First-principles data

r2SCAN+SOC predicts that LiSi$_2$Sb$_3$ [Imm2] has a formation energy of 0.01 eV per atom.
PBEsol gives Au5Li [P4/mmm] a formation energy of -0.17 eV per atom.
r2SCAN+D3(BJ) gives Zr$_2$SnS$_2$Se$_4$ [P3m1] a formation energy of -1.27 eV per atom.
PBEsol gives BaSrPd$_2$Al$_4$ [Amm2] a formation energy of -0.60 eV per atom.
revTPSS gives Mg2Hg2SSeTe2 [Cmm2] (remark: doubtful: it includes the strain energy of another functional's geometry) a formation energy of -0.60 eV per atom.
PET-OMat-S (machine-learned potential) predicts that ZrRuSn [P$\bar{6}$2m] has a formation energy of -0.53 eV per atom.
r²SCAN predicts that Nb$_6$GaBi [Pm$\bar{3}$] has a formation energy of -0.11 eV per atom.
HSE06 predicts that TiNb$_3$B$_4$ [Cm] has a formation energy of -0.95 eV per atom.
r²SCAN predicts that ScPdGe [P$\bar{6}$2m] has a formation energy of -0.99 eV per atom.
r²SCAN gives Al$_7$N$_2$P$_5$ [R3m] a formation energy of -0.71 eV per atom.
rSCAN predicts that Pd$_3$Se$_2$ [R32] (remark: doubtful: it includes the strain energy of another functional's geometry) has a formation energy of -0.30 eV per atom.
r²SCAN gives Cu$_3$NbSeTe$_3$ [R3m] a formation energy of -0.42 eV per atom.